* AsFeLi (100) surface (P4/nmm), 9.3 Å slab: DFT (PBEsol) (remark: doubtful) surface energy 1.60 J/m²
* ordered Hf$_{0.5}$Zr$_{0.5}$SnO$_{4}$ (Pmm2): AM05 hole conductivity effective mass (directional harmonic mean) 4.738 m₀, enthalpy of mixing ΔH$_{mix}$ from the Pmma end members HfSnO$_{4}$ and ZrSnO$_{4}$ 0.106 meV atom⁻¹
* NiPtSn$_{2}$Zr$_{2}$ (11$\bar{2}$0) surface (R3m), 6.7 Å slab: DFT (PBE) surface energy 1.75 J/m²
* ordered Mg$_{0.5}$Cd$_{0.5}$Te (R3m), substitutional Ga on the Cd site, on 1 of 7 sublattice sites: DFT (PBE) (remark: doubtful) net spin magnetisation per cell 0.249 μ_B, largest single-site spin moment (m$_{max}$) 0.053 μ_B
* AsGeSe, substitutional In on the Ge site (site 2 of 2) in a sheet, on 1 of 8 sublattice sites: DFT (LDA) (remark: doubtful: it includes the strain energy of another functional's geometry) energy of substitution 0.61 eV
* ordered Sc$_{0.5}$In$_{0.25}$Al$_{0.25}$N (010) surface (C2/m), 7.9 Å slab: PET-OMAD-S (machine-learned potential) surface energy 2.29 J/m²
* AlN$_{3}$ScY (P3m1), substitutional S on the N site (next to 3 Al and 3 Sc), on 1 of 12 sublattice sites: vdW-DF-cx (remark: doubtful: it includes the strain energy of another functional's geometry) energy of substitution 1.26 eV
* InGaAlAs3 (Imm2), (010) surface, 4.2 Å film: DFT (PBE) electron affinity χ 3.86 eV
* PtTe (R-3m), neutral Te vacancy, 28-atom cell, Te-rich: DFT (PBE) defect formation energy 1.96 eV
* Sc5InN6 (Cmmm): DFT (PBE) theoretical widest DOS gap near the Fermi level E$_{F}$ 0.387 eV, theoretical energy separation between the highest filled and lowest empty states 0.387 eV
* LiPd$_{2}$Sn (110) surface (Fm$\bar{3}$m), 4.4 Å slab: DFT (PBEsol) (remark: doubtful) electron work function 4.14 eV
* C$_{2}$HfNb (11$\bar{2}$0) surface (P$\bar{6}$m2), 9.6 Å slab: DFT (r2SCAN) near-Fermi-level density of states (DOS, window half-width ≈ 0.2 eV) 0.604 states/eV per atom